Computed values

At the PBEsol at r²SCAN's lattice level, O on N's site next to interstitial H in wurtzite GaN [P63mc] (charge 0, Cs symmetry) shows a mean distance from H to 2 Ga neighbours (for the defect's H) of 1.719 Å and a mean distance from O to 2 Ga neighbours (for the defect's O) of 1.931 Å.